{"compound": "RhCu₂Al₄", "space_group": "Cmmm", "system": "+2% biaxial (001) strain at constant perpendicular cell length", "method": "PBEsol", "remark": "doubtful", "strain energy Es [meV per atom]": 11.28}
{"compound": "CdSn3O4", "space_group": "P4mm", "method": "rev-vdW-DF2", "atomic volume [Å³/atom]": 18.0}
{"compound": "SrLi₂Pt", "space_group": "Cmcm", "method": "HSE06", "atomic volume [Å³/atom]": 22.9}
{"compound": "Na₂Se₅", "space_group": "C2/m", "method": "HSE06", "me* [m_e]": 0.28}
{"compound": "rutile SnO₂", "system": "biaxially strained by -3% in the (100) plane", "method": "AM05", "hole effective mass (harmonic mean over directions) [m_e]": 2.407, "strain energy Es [meV per atom]": 18.77, "⟨σ∥⟩ (tension positive) [GPa]": -8.006}
{"compound": "MgSn2O3", "space_group": "C2/m", "method": "HSE06+D3", "theoretical minimum direct energy gap [eV]": 2.824, "hole effective mass (harmonic mean over directions) [m_e]": 1.182}
{"compound": "YCo2B2", "space_group": "Fddd", "system": "on the lattice of YIr2B2", "method": "PBEsol", "electronic density of states near the Fermi level (within about 0.2 eV) [states/eV per atom]": 0.549}
{"compound": "cubic perovskite SrNbO₃", "space_group": "Pm-3m", "system": "under 15 GPa pressure", "method": "optB86b-vdW", "electronic density of states near the Fermi level (within about 0.2 eV) [states/eV per atom]": 0.225}